F at the Σ9 (114)[1-10] symmetric tilt grain boundary in fcc Rh (one solute atom per 1.23 nm²) was studied in PBEsol (remark: the same calculation in r2SCAN missed its lab check), where its solute binding energy at the most stable site relative to a substitutional site in bulk Rh, negative if bound equals -0.88 eV.